r²SCAN predicts that orthorhombic Ti2AlSi3 (space group Amm2, #38) has a density of 3.94 g/cm³, an energy above competing phases of 7 meV/atom, a cohesive energy of 5.05 eV/atom and a states at Fermi level of 0.33 per eV per atom.
r²SCAN gives a (311) slab of cubic Ca6ZrS8 (space group Fm-3m, #225) a surface energy of 0.89 J/m².
r²SCAN predicts that tetragonal Ti3Mn2In (space group P4/mmm, #123) has a formation energy of -0.17 eV per atom.
Boltzmann equation in r2SCAN, with Li's mass set to 107.9 predicts that LiGaTeS (space group Pna21) (temperature: 300, mass of: Li, mass: 107.9) has a mean lattice thermal conductivity at 300 K by the Boltzmann equation in r2SCAN, with one element's mass changed of 2.25 W/(m K), a lattice thermal conductivity in its best direction at 300 K by the Boltzmann equation in r2SCAN, with one element's mass changed of 2.52 W/(m K), a lattice thermal conductivity in its worst direction at 300 K by the Boltzmann equation in r2SCAN, with one element's mass changed of 2.09 W/(m K), a ratio of the best direction's lattice thermal conductivity to the worst's at 300 K by the Boltzmann equation in r2SCAN, with one element's mass changed of 1.20, a mean lattice thermal conductivity with one isotope of each element at 300 K by the Boltzmann equation in r2SCAN, with one element's mass changed of 2.30 W/(m K) and a mean width of the phonons, as a share of their frequency, at 300 K by the Boltzmann equation in r2SCAN, with one element's mass changed of 2.25 %.